| Formula | Case | Method | Remark | Shortest bond length Cu-Cu [Å] | Longest bond length Cu-Cu [Å] | Bond length Cu-O (to the adsorbate) [Å] |
|---|---|---|---|---|---|---|
| bare Cu(100) | surface Cu atom (bonded to 8 Cu, and to O of the adsorbate; 0.1 Å above the adsorbate-free surface's top heavy atom) beside intact adsorbed N2O, coverage 0.99 per nm² | r2SCAN+rVV10 | at best metastable, as a reacted form is lower | 2.40 | 2.82 | 1.93 |